formula; case; functional; remark; quadrupole coupling C_Q of ¹⁷O [MHz]; field-gradient asymmetry η
non-crystalline InGaZnO4 formed by cooling at 270 kelvin per picosecond; "O atom (bonded to 1 Ga and 3 Zn; to 1 In and 3 Zn without the defect; 2.50 Å from the defect) at an O vacancy (charge 0; the missing O was bonded to 2 In and 1 Ga; nearest metals Ga at 1.1 Å, In at 2.0 Å, In at 3.0 Å, Zn at 3.2 Å and In at 3.6 Å)"; r2SCAN; "such values missed their lab check; a learned potential made the glass; includes a lasting rearrangement of the glass"; 1.63; 0.19